Calculated properties

initially bare 4H-SiC(11-20) slab + 7.5 F nm⁻², simulation cell with a 1.07 nm² cross-section parallel to the surface by r2SCAN+rVV10 (remark: this method missed its lab check on level shifts) → highest occupied level of the slab's upper half (relative to vacuum) -7.19 eV, lowest unoccupied level of the slab's upper half (relative to vacuum) -5.90 eV
clean RuAl(110) surface, ordered monolayer of the carboxylic acid C3H6O2 (R-COOH → RCOO* + ½ H2, R = ethyl), molecular coverage 5.32 nm⁻², 2 per periodic cell by r2SCAN+rVV10 on rev-vdW-DF2 geometries (remark: not checked against measurements; r2SCAN+rVV10's magnetism here may be an artefact) → reaction energy per molecule (from the uncoated surface and the gas, negative if favourable) -1.54 eV, work function of the uncoated surface 4.81 eV
AlNi2Lu2 (space group Immm) by r2SCAN + spin-orbit coupling + Boltzmann transport (remark: the same calculation in r2SCAN missed its lab check) → phonon-limited resistivity at 295 K (along a) 10.7 μΩ cm, phonon-limited resistivity at 295 K (along b) 46.2 μΩ cm, phonon-limited resistivity at 295 K (along c) 23.3 μΩ cm, phonon-limited resistivity at 295 K (averaged over directions) 19.0 μΩ cm
amorphous HfO2 on monolayer WS2, O dangling bond (backed by one Hf) (charge -1; 2.0 Å into the amorphous HfO2 from the interface; nearest its centre are O at 0.0 Å, Hf at 1.9 Å and Hf at 2.1 Å) in a stack by PBEsol on HSE06+D3(BJ) geometries (remark: atoms' shifts narrowly missed their lab check; one small model of the interface) → initial-state O 1s binding-energy shift caused by the defect (one atom 0.0 Å from the defect's centre) -0.71 eV, initial-state Hf 4f binding-energy shift caused by the defect (one atom 1.9 Å from the defect's centre) -0.38 eV, initial-state Hf 4f binding-energy shift caused by the defect (one atom 2.1 Å from the defect's centre) -0.15 eV, initial-state O 1s binding-energy shift caused by the defect (one atom 2.6 Å from the defect's centre, the lower in value of 2 sorts there) -0.72 eV, initial-state O 1s binding-energy shift caused by the defect (one atom 2.6 Å from the defect's centre, the higher in value of 2 sorts there) -0.41 eV, initial-state O 1s binding-energy shift caused by the defect (mean over 2 atoms 2.7 Å from the defect's centre) -0.22 eV
reaction NbI5(g) → NbI4(g) + I(g) by CCSD(T)//ωB97X-D3(BJ) (remark: not checked against measurements) → bond dissociation energy at 0 K 1.29 eV
clean TiN(100), F atom (bonded to Ti of the surface) of reacted CF (split into C (on N and Ti) and F (on Ti)), coverage 0.86 × 10¹⁴ cm⁻² by RPBE ΔSCF on r2SCAN+rVV10 geometries (remark: not checked against measurements; other products may be lower) → core-level F 1s binding-energy shift (relative to F bonded to H in gaseous HF, after adding the adsorbate-free surface's work function) -7.78 eV
reaction Rh(C2H4)2(acac)* + O* → Rh(C2H4)2* + CH3C(O)2CHC(CH3)O* on Rh(211) precovered with 7.9 O per nm², 1.78 nm² cell, acac: acetylacetonate by RPBE//rev-vdW-DF2 (remark: the barrier may be too high, as the path starts above the reactants' lowest state; only an estimate, as no saddle converged; it binds differently on the clean surface; the clean surface's cell may differ in width; the clean surface's value is doubtful) → energy of the transition state less that on the clean surface, both relative to the gas 4.38 eV
amorphous oxide of In and Ga in the atomic ratio 1:2, O atom (bonded to 2 In and 2 Ga; 3.93 Å from the defect) at interstitial H (charge +1; as a hydroxyl; nearest metals Ga at 2.5 Å, Ga at 2.6 Å, Ga at 2.8 Å, Ga at 2.9 Å and In at 3.1 Å) by r2SCAN (remark: not checked against measurements; a learned potential made the glass; includes a lasting rearrangement of the glass; without the cell's charged background, about 0.2 eV higher per unit of positive charge; with the core hole its sign may differ) → initial-state O 1s binding-energy shift (relative to its element's mean in the defect-free film) 0.11 eV, initial-state O 1s binding-energy shift (relative to the same atom without the defect) -0.13 eV
a-In–Ga–Zn–O with cation ratio In:Ga:Zn = 3:2:1, Ga atom (bonded to 4 O; 3.90 Å from the defect) at interstitial H (charge -1; as H on metal; nearest metals In at 1.8 Å, Ga at 1.9 Å, Ga at 2.3 Å, In at 2.6 Å and Ga at 3.7 Å) by LAK on r2SCAN geometries (remark: such values missed their lab check; a learned potential made the glass; usually not the lowest form at this charge; includes a lasting rearrangement of the glass) → quadrupole coupling C_Q of ⁷¹Ga 15.6 MHz
(101) surface of α-cristobalite SiO2 with 4.9 Q³ silanols/nm², band of the skeletal bend at CH bonded to two C and Hf (mixed with the bend of CH bonded to two C and Hf; skeletal bend at Hf bonded to six C and two O; the highest in wavenumber of 3 such; one mode per cell) at the reacting site after the step O-H* + Hf(MeCp)2Me(OMe) → O-Hf(MeCp)Me(OMe)* + MeCpH, cell covering 1.6 square nanometres by rev-vdW-DF2 (remark: such values missed their lab check in r2SCAN+rVV10; the product may have lower forms) → harmonic wavenumber 844 cm-1
reaction Ir(MeCp)(cod)* + O* → Ir(cyclo[CH2CH2CHCHCH2CHCHCH])(MeCp)* + OH* on Ir(100), cod: 1,5-cyclooctadiene by RPBE//rev-vdW-DF2 → activation barrier from the separately adsorbed reactants 1.24 eV
amorphous oxide of In and Zn in the atomic ratio 1:3, O atom (bonded to 2 In and 2 Zn; 3.17 Å from the defect) at an O vacancy (charge +2; the missing O was bonded to 2 In and 2 Zn; nearest metals In at 2.4 Å, In at 2.5 Å, Zn at 2.5 Å, Zn at 2.9 Å and Zn at 2.9 Å) by HSE06 on r2SCAN geometries (remark: such values missed their lab check; a learned potential made the glass) → quadrupole coupling C_Q of ¹⁷O 2.20 MHz